We ran CHGNet 0.3.0 (machine-learned potential) on tetragonal Sr2ZrPt3Sb4 (P-4m2, no. 115) ((001) in-plane biaxial strain of -1.2%) (remark: doubtful: it relaxed to a cell whose proportions differ from the given one's by over 8%) and found that its strain energy Es is 1.741 meV atom⁻¹ and its half-trace of the in-plane stress tensor (compression negative) is -1.113 GPa.
When rhombohedral Fe3Si2 (R-3m, no. 166) (-2.25% (0001) biaxial strain, out-of-plane dimension fixed) is calculated with PBEsol (remark: doubtful), the strain energy Es is 22.79 meV atom⁻¹.
We ran rev-vdW-DF2 on Hg3Bi2S2Cl8 (C2/m) (-0.8% biaxial strain in the (100) plane) and found that its strain energy Es is 0.685 meV atom⁻¹ and its half-trace of the in-plane stress tensor (compression negative) is -0.382 GPa.
We ran PET-OMat-S (machine-learned potential) on triclinic Fe3As2O8 (P-1, no. 2) ((001) in-plane biaxial strain of -2%) and found that its strain energy Es is 4.287 meV atom⁻¹ and its half-trace of the in-plane stress tensor (compression negative) is -2.450 GPa.
We ran SevenNet-l3i5 (machine-learned potential) on ZnSiO3 (R32) (-1.5% biaxial strain in the (0001) plane, other dimensions held) and found that its strain energy Es is 6.568 meV atom⁻¹ and its half-trace of the in-plane stress tensor (compression negative) is -7.777 GPa.
We ran SG4 on trigonal InGeP (P3m1, no. 156) ((0001) in-plane biaxial strain of -1.5%) and found that its strain energy Es is 5.152 meV atom⁻¹ and its half-trace of the in-plane stress tensor (compression negative) is -2.217 GPa.
We ran MEAM (force field) on rhombohedral MnFeCoNi (R3m, no. 160) ((0001) in-plane biaxial strain of +4.5%) and found that its strain energy Es is 38.21 meV atom⁻¹ and its half-trace of the in-plane stress tensor (compression negative) is 10.78 GPa.
We ran PET-OMat-S (machine-learned potential) on tetragonal Y2AuPd3 (P4mm, no. 99) (uniaxial strain ∥ [100]: +0.5%) and found that its strain energy Es is 0.058 meV atom⁻¹ and its applied uniaxial stress (σ > 0 for tension) is 0.187 GPa.